zinc-blende gallium arsenide, pair made of Ga-site Sn and an interstitial H atom, charge +1, spin 1/2, about C3v symmetry, nucleus: As with 1 H at 1.56 Å, 3 Ga at 2.48 Å and 1 Sn at 2.95 Å, 2.95 Å from the atom with the most spin
functional: r2SCAN on HSE06 geometries
remark: this charge is never the stable one
quadrupole coupling eQVzz/h of ⁷⁵As: 78.0 MHz
net spin on the atom (in its Voronoi cell): 0.034 electrons

Pca2₁ ZrO$_2$ with 3.12% Zn on cation sites, compensated by vacancies on 1.56% of O sites, (001) film at 0% biaxial strain, one quasi-random Zr31ZnO63 cell, uniform polarization reversal with oxygen crossing the cation planes, through Pbcm
functional: r2SCAN+rVV10
mean travel of the anions relative to the cations: 0.710 Å
effective charge of an anion over its travel: -2.00 e